DFT results

[DFT (r2SCAN)] Cs2RuCl4Br2 (I4/mmm, no. 139): heat of formation = -1.47 eV per atom
[r²SCAN+SOC] Zr4ZnGaC2 (P-6m2, no. 187) (remark: doubtful: it includes the strain energy of another functional's geometry): heat of formation = -0.74 eV per atom
[DFT (r2SCAN)] CaZr4Zn5 (P4/mmm, no. 123): heat of formation = -0.29 eV per atom
[r²SCAN+D3(BJ)-ATM] Mg4VO5 (I4/m) (remark: not the ground state): heat of formation = -2.85 eV per atom
[SOGGA] YMn2PN (Cmcm, no. 63) (remark: doubtful: it includes the strain energy of another functional's geometry): heat of formation = -1.06 eV per atom
[revTPSS] PbS (P63/mmc) (remark: doubtful: it includes the strain energy of another functional's geometry): heat of formation = -0.51 eV per atom [measured: PbS (Fm-3m): formation enthalpy -100.4 kJ/mol (298 K)]
[PET-MAD-S 1.6+D3(BJ) (machine-learned potential)] KNa4I5 (I4/mmm): heat of formation = -1.72 eV per atom
[LAK] Pt2Ag7 (P-62m, no. 189) (remark: doubtful: it includes the strain energy of another functional's geometry): heat of formation = 0.04 eV per atom
[DFT (r2SCAN)] LaAg2Al2 (I4/mmm, no. 139): heat of formation = -0.38 eV per atom
[r²SCAN+rVV10] Hf4NiSn (P4/mcc, no. 124): heat of formation = -0.32 eV per atom
[DFT (PBEsol)] TiAl3Cu12 (Fmm2, no. 42): heat of formation = -0.18 eV per atom
[hybrid DFT (HSE06)] SnGe4SiN8 (F-43m): heat of formation = -0.02 eV per atom
[PET-OMAD-S (machine-learned potential)] BaMgPt2Al (I-4m2, no. 119): heat of formation = -0.78 eV per atom
[DFT (PBEsol)] LiScPb2O6 (R3): heat of formation = -1.73 eV per atom
[optB88-vdW] TaSn2 (I4/mcm) (remark: doubtful: it includes the strain energy of another functional's geometry): heat of formation = 0.16 eV per atom
[r²SCAN+SOC] BaSr3Bi2S (I4mm, no. 107): heat of formation = -1.46 eV per atom